Calculated properties

- Hf$_{2}$N$_{2}$Po (P4$_{2}$/nmc, no. 137): Slack's formula on r2SCAN's elastic constants phonon thermal conductivity at room temperature (Slack model) 2.7 W/(m K)
- LuBi$_{2}$Cu$_{3}$O$_{3}$Se$_{3}$ (Pmmn, no. 59): DFT-r2SCAN density 8.82 g/cm^3, formation energy ΔE$_{cp}$ relative to the most competing phases 59 meV atom⁻¹, E$_{coh}$ 4.24 eV/atom
- ordered Hf$_{0.75}$Ti$_{0.25}$ (P6$_{3}$/mmc, no. 194), slab: large: DFT-r2SCAN r²SCAN ΔE$_{ads}$(Cl) -2.98 eV, adsorption energy of OH calculated with the r²SCAN functional -2.85 eV, E$_{ads}$(Cl) − E$_{ads}$(OH) (r²SCAN) -0.13 eV
- molybdenum sulfide selenide (MoSeS) (Cm, no. 8): DFT-r2SCAN atomic volume 20.4 Å³/atom
- TiV$_{47}$Ga$_{15}$BC$_{16}$ (P1, no. 1): DFT-r2SCAN density 6.43 g/cm^3, D(E$_{F}$) 0.55 per eV per atom
- MgNi$_{8}$Zn$_{10}$Ga$_{2}$Ge$_{3}$ (Cm, no. 8): RPBE (remark: relaxed again to a volume 9% larger than its try's) E$_{ads}$ of CO (RPBE) -1.14 eV
- Li$_{3}$Ru$_{2}$IrAl$_{6}$ intermetallic (P-3m1, no. 164), (10-14) face: DFT-r2SCAN surface energy 1.48 J m⁻²
- CsScTe$_{4}$ (cesium scandium telluride) (I4$_{1}$/a, no. 88): r2SCAN+rVV10 magnetic moment 0.00 μ_B/atom
- molybdic oxide (MoO$_{3}$) (P-62m, no. 189): DFT-r2SCAN density 3.89 g/cm^3, formation energy ΔE$_{cp}$ relative to the most competing phases 25 meV atom⁻¹, E$_{coh}$ 5.58 eV/atom [lab value: MoO3 (orthorhombic, Pnma): density 4.692 g/cm³, cohesive energy 2136 kJ/mol (atomization energy at 0 K)]
- Sc$_{4}$TaC$_{4}$Br (P6$_{3}$/mmc, no. 194): DFT-r2SCAN modulus of elasticity in shear 97 GPa, Young's modulus 237 GPa
- Nd$_{3}$CuO$_{6}$ (neodymium copper oxide) (C2/m, no. 12): DFT-HSE06 (remark: 4f levels left out) calculated direct gap E$_{g}$^dir 2.40 eV
- NaTa2N3 (P-3m1), (01-13) surface: DFT-r2SCAN workfunction 2.11 eV
- NaZnGe (sodium zinc germanide) (P4/nmm, no. 129): DFT-r2SCAN density 4.42 g/cm^3, formation energy ΔE$_{cp}$ relative to the most competing phases 35 meV atom⁻¹, E$_{coh}$ 2.27 eV/atom, D(E$_{F}$) 0.33 per eV per atom
- PdV2F12 (R-3): r2SCAN+U+rVV10 bulk modulus B 25 GPa
- CeZr$_{5}$N$_{8}$ (cerium zirconium nitride) (Pmn2$_{1}$, no. 31): DFT-r2SCAN density 6.47 g/cm^3, formation energy ΔE$_{cp}$ relative to the most competing phases 30 meV atom⁻¹, E$_{coh}$ 6.81 eV/atom
- TlCuF$_{3}$ (thallium copper fluoride) (I4/mcm, no. 140): DFT-r2SCAN maximum magnetic moment on an individual atom 0.72 Bohr magnetons, saturation magnetization 0.00 T, energy by which FM order is favored over the best competing order -60 meV per magnetic atom
- MgRhSb (magnesium rhodium antimonide) (Pnma, no. 62): r2SCAN+rVV10 atomic volume 18.7 Å³/atom
- GaHf$_{2}$NTe$_{2}$ (P-3m1, no. 164): DFT-r2SCAN density 8.92 g/cm^3, formation energy ΔE$_{cp}$ relative to the most competing phases 361 meV atom⁻¹, E$_{coh}$ 4.94 eV/atom, D(E$_{F}$) 0.40 per eV per atom
- Li2Sr2Mg2SiTe3 (P-3m1): DFT-r2SCAN enthalpy of formation -1.19 eV/atom
- ThAl$_{2}$ intermetallic (I4$_{1}$/amd, no. 141): DFT-r2SCAN magnetic moment 0.00 μ_B/atom
- Na$_{4}$InO (sodium indium oxide) (F-43m, no. 216), (100) face: DFT-r2SCAN surface energy 0.22 J m⁻²
- Mg$_{8}$Nb$_{7}$O$_{24}$(PO$_{4}$) (P1, no. 1): r2SCANh density 4.00 g/cm^3, formation energy ΔE$_{cp}$ relative to the most competing phases 57 meV atom⁻¹
- MnCo$_{10}$Al$_{9}$ intermetallic (I4/m, no. 87), (210) face: PET-MAD MLIP molecular adsorption energy of N$_{2}$ (MLIP-relaxed structures) -0.82 eV
- LaTiSbO6 (P312): DFT-r2SCAN atomic volume 13.6 Å³/atom